Computed values

With r2SCAN+rVV10 shifted to the HSE06 gap, we obtain for YBiSe₃ (P2₁/m) a principal refractive index at 589 nm (27° from a) of 3.38, a nb(589 nm) of 3.70 and a refractive index at 38° from [001] at a wavelength of 589 nm of 3.81.